DFT results

amorphous indium gallium zinc oxide with an atomic ratio of In:Ga:Zn = 3:1:2, Zn atom (neighbours O at 1.96, 1.97 and 1.99 Å; H at 1.70 Å; nearest metal Ga at 2.98 Å; 1.7 Å from the defect) at an O vacancy holding two H (charge +2; as one H on metal and a hydroxyl; the missing O was bonded to 1 In, 1 Ga and 2 Zn; nearest metals Zn at 1.7 Å, Ga at 2.0 Å, Zn at 2.1 Å, In at 3.0 Å and Ga at 3.4 Å) | r2SCAN (remark: not checked against measurements; a learned potential made the glass; includes a lasting rearrangement of the glass; without the cell's charged background, about 0.2 eV higher per unit of positive charge; with the core hole its sign may differ) | Zn 1s XPS binding energy shift (initial-state approximation) referenced to the mean of all Zn sites in the defect-free film: 0.85 eV | initial-state contribution to the Zn 1s binding energy shift, referenced to the same atom with no defect present: 0.83 eV
amorphous In-Ga oxide (In:Ga = 1:5), O atom (bonded to 3 Ga; 2.74 Å from the defect) at interstitial H (charge +1; as a hydroxyl; nearest metals Ga at 2.3 Å, Ga at 2.6 Å, Ga at 2.6 Å, Ga at 2.7 Å and Ga at 2.9 Å) | r2SCAN (remark: such values missed their lab check; a learned potential made the glass) | ¹⁷O QCC (C_Q): 7.52 MHz | electric field gradient asymmetry parameter: 0.26